adsorbate-free TiN(100) paired with non-crystalline SiO2 bearing 4.1 OH per square nanometre, initial uptake of bis(ethylbenzene)molybdenum after the inhibitor pyridine (100 Pa; a layer with a one-molecule gap in each cell wherever it stays), precursor pressure at the surface 10 Pa by transition-state theory on rev-vdW-DF2//r2SCAN+rVV10 (no better than guessing on published processes) (remark: this method missed its lab check on sticking probabilities; first steps on ideal surfaces, not a film's selectivity; one patch of a glass that a learned potential made; the limits are for a further step that takes 1 s or no time; the slab has a lower form; this approach missed its lab check on selectivity; uptake on SiO2 is rough; uptake on TiN(100) is rough) -> lower limit of log10 of the uptake rate on TiN(100) over that on SiO2 at 150 °C -17.0, lower limit of log10 of the uptake rate on TiN(100) over that on SiO2 at 250 °C -13.8, lower limit of log10 of the uptake rate on TiN(100) over that on SiO2 at 350 °C -11.5, upper limit of the common logarithm of the ratio of the uptake rate on the (100) surface of TiN to that on SiO2 at 150 °C -14.7, upper limit of the common logarithm of the ratio of the uptake rate on the (100) surface of TiN to that on SiO2 at 250 °C -9.2, upper limit of the common logarithm of the ratio of the uptake rate on the (100) surface of TiN to that on SiO2 at 350 °C -5.5